- CdNa2 [#194], (10-10)-oriented surface: r²SCAN+rVV10 work function 2.80 eV
- YThSi2 [C2/c], (221) surface: r2SCAN meta-GGA work function 3.44 eV